First-principles data

monoclinic Tl3RuBr6 [P21/c] was studied in r2SCAN+rVV10, where its net magnetic moment μ equals 0.10 Bohr magnetons per atom.
Within r²SCAN, orthorhombic La2Ag3Ga5 [Ibam] is found to have a distance between the nearest silver and gallium atoms of 2.54 Å, a shortest Ga–Ga distance of 2.60 Å and a distance between the nearest lanthanum and gallium atoms of 3.33 Å.
Within GW (G₀W₀@r2SCAN), huebnerite manganese(II) tungstate is found to have a calculated energy gap of 3.16 eV.
Within r²SCAN, tetragonal PtAlTaO6 [P42nm] is found to have a V/N of 10.5 Å³ per atom.